DFT results

1. α-quartz silicon dioxide, arsenic substitutional on oxygen (As_O), ground-state structure at each charge state q: r²SCAN (remark: not checked against measurements) relaxation volume in charge state 0 31.4 Å³
2. gas-phase DEA reaction CF2Br + e⁻ → CF2⁻ + Br: CCSD(T)//ωB97X-D3(BJ) (remark: not checked against measurements) 0 K thermochemical limit for the reaction 1.17 eV
3. atomic H adsorbed on Ir(111) precovered with 5.0 O per nm², 1.61 nm² cell: r2SCAN+rVV10//rev-vdW-DF2 (remark: the same calculation in rev-vdW-DF2 missed its lab check on clean surfaces) E_form (ref. H2(g)) -0.54 eV
4. free-standing (110)-cut membrane of rutile-structured TiO2 (P42/mnm) comprising 4 cationic layers, 2 adsorbed HF per face in a 2×1 cell (38 Å²): one-shot HSE06 on r2SCAN+rVV10 orbitals and geometries (remark: not checked against measurements) γ_surf (mean of both faces, relative to the crystal and free HF at 0 K) -0.45 J/m², average adsorption energy E_ads per HF molecule, referenced to the clean slab (negative if favourable) -1.088 eV
5. ruthenium metal [No. 194], free-standing (0001) nanofilm (thickness 0.21 nm), thickness of 1 atomic plane: PBEsol on rescaled r2SCAN geometries (remark: not checked against measurements) energy per atom relative to the bulk crystal at 0 K 2.800 eV/atom, (E − E_bulk)/A at 0 K (A the nominal surface area) 3.57 J/m²
6. disilicon dinitride oxide [No. 36], silicon–nitrogen divacancy (V_Si–V_N), charge 0, spin 1/2, about C1 symmetry, nucleus: Si with 1 O at 1.63 Å and 3 N at 1.72 to 1.73 Å, 3.71 Å from the atom with the most spin: PBEsol on HSE06 geometries spin density integrated over the atom's Voronoi cell 0.001 electrons
7. gaseous FeCpCl(CO), name: carbonylchloro(cyclopentadienyl)iron: PBE0-D3(BJ)//ωB97X-D3(BJ) (remark: not checked against measurements; a ground state's spin is unsure) ionisation energy (vertical) 7.70 eV, adiabatic IP 7.47 eV, vertical first electron affinity 1.30 eV, AEA 1.81 eV, anion vertical detachment energy 2.40 eV
8. gaseous PO2Br, name: bromodioxophosphorus: ωB97X-D3(BJ) P partial atomic charge (Hirshfeld) 0.56 e, partial charge per O atom (Hirshfeld) -0.31 e, Br partial atomic charge (Hirshfeld) 0.07 e
9. Rh(PF3)2 on Al/Rh-terminated RhAl(110): optB88-vdW//rev-vdW-DF2 (remark: the same calculation in rev-vdW-DF2 missed its lab check) ΔE_form (ref. Rh(s), HF(g), PH3(g), H2(g)) -5.71 eV
10. gas-phase dissociative ionization e⁻ + Zr(MeCp)Me(OMe) → Zr(MeCp)(OMe)⁺ + CH3 + 2 e⁻: PBE0-D3(BJ)//ωB97X-D3(BJ) (remark: not checked against measurements) 0 K thermochemical limit for the reaction 8.50 eV
11. the reaction Zn(C2H5)* → Zn* + C2H5* on W(110): optB88-vdW//rev-vdW-DF2 (remark: this method puts whole depositions too far uphill) ΔE_r (each adsorbed species calculated separately) -0.55 eV
12. short-circuited TaN(111)/GaN(0001)/TaN(111) capacitor with a wurtzite film and N-terminated electrodes, 8 cation layers, mismatch taken up by straining the rock-salt TaN, abrupt interfaces, no domain walls: r2SCAN+rVV10 (remark: this method missed its lab check; an electrode reconstructed; includes any change in the interface's bonding) Φ_n(P away from electrode) − Φ_n(P toward electrode) 0.32 eV, change in electron Schottky barrier height on polarization reversal, scaled to a thick film (P away from minus toward the electrode) 0.33 eV, effective screening length λ_eff 0.011 Å